hybrid DFT (HSE06) run on Cl substituting for Se beside an empty Se site in the other Se sublayer of an unsupported 2H-MoSe2 monolayer finished: stable charge state at midgap Fermi level = 0.00 e, upper limit of the stable charge-state range = 1 e, lowest stable charge state = -1 e
r²SCAN+rVV10//rev-vdW-DF2 run on HCOO adsorbed on Ru(10-15) precovered with 1.8 (Cp) per nm², 1.69 nm² cell (remark: the same calculation in rev-vdW-DF2 missed its lab check on clean surfaces) finished: formation energy w.r.t. H2O(g) + CH4(g) + H2(g) = -0.06 eV
DFT (r2SCAN) run on TaN (space group P-62m), interstitial S, most stable site, S takes a site of N and pushes that atom out, S next to 5 Ta and 6 N, host N displaced off the lattice sites, S taken from H2S with release of H2 (remark: not checked against measurements; the small cell strains the interstitial, raising its energy) finished: solution energy without ZPE correction = 4.67 eV, dissolution energy including zero-point vibrational energy = 4.63 eV
one-shot HSE06 on r²SCAN+rVV10 orbitals and geometries run on a free-standing (0001) film of 7 cation layers cut from wurtzite (P63mc) ZnO, 2×2 cell, with 2 × (OH⁻ added on the positive face and H⁺ added on the negative face), doped with 2 N for O and 1 O vacancy per 36 Å² cell, dopants in the middle layers (remark: not checked against measurements; unsure, as the film's gap is nearly or fully closed in r2SCAN+rVV10) finished: reaction energy for N doping by NH3 with H2O given off = 3.074 eV per N
hybrid DFT (HSE06) run on α-Al2O3 (space group No. 167), Ga_Al–C_O, charge -1, spin 1/2, about C1 symmetry, nucleus: Al with 5 O at 1.87 to 2.08 Å and 1 C at 1.97 Å, 1.97 Å from the atom with the most spin (remark: the isotropic part lacks core polarization) finished: ²⁷Al isotropic hyperfine coupling constant = 79.5 MHz, b(²⁷Al) = (A∥ − A_iso)/2 = 8.08 MHz
r²SCAN on r²SCAN+rVV10 geometries run on adsorbate-free Al(111), C atom (bonded to 3 H and N; C-N 1.45 Å; one of 4 alike) of intact adsorbed Sn(NMe2)4, surface concentration Γ = 0.91 nm⁻² (remark: partly dissociated, with a bond stretched by over 18%; at best metastable, as a reacted form is lower; the hole is probably overscreened in this small cell; a charge-transfer final state, so the main line may lie higher) finished: final-state partial charge on C from Bader analysis, including the charge of the core hole = -0.74 e, number of electrons gained by the adsorbate on core-hole formation from Bader analysis, which overestimates the charge transfer = 0.58
DD-r²SCAN run on m-HfO2, V_O–S_O, first O site 3-coordinate by Hf, mean 2.08 Å, second O site 3-coordinate by Hf, mean 2.08 Å, spin-only moments 1 μB (charge +3) and 0 μB (charge +2), charge +3 in a higher-lying local minimum (remark: it has rearranged away from the named sites; one charge is never the lowest (negative U)) finished: charge-state transition level (+3/+2) referenced to the VBM = 1.14 eV, charge-state transition level (+3/+2) under the CBM = 5.44 eV
r²SCAN with HSE06 band edges run on cubic ordered Mg0.25Zn0.75Se (space group No. 215), vanadium-for-Mg substitution, ordered alloy (remark: less sure for a partly filled d or f shell; the host's gap may be too narrow; this method missed its lab check) finished: charge-state transition level (+1/0) referenced to the VBM = 1.69 eV, charge-state transition level (+1/0) under the CBM = 0.95 eV